At the RPBE level, intragranular diffusion of C in bulk Ir (remark: the same calculation in r2SCAN missed its lab check) shows a relative stability of substitutional C (energy above the lowest-energy C state there) of 0.58 eV and an energy difference between interstitial C and the most stable state of C there of 0.00 eV.